Calculated properties

Crystal  Space group  Functional  Isotropic shear modulus μ (Hill approximation) [GPa]  Polycrystalline Young's modulus (Hill) [GPa]  Poisson's ratio (Voigt–Reuss–Hill average)  v<sub>L</sub> (polycrystal) [km/s]  Polycrystalline transverse sound velocity [km/s]  Debye temperature Θ<sub>D</sub> from the average sound velocity [K]
intermetallic NbW<sub>6</sub>  Fmmm  PET-MAD-S 1.6 (machine-learned potential)  110.1  281.8  0.280  4.536  2.509  328.8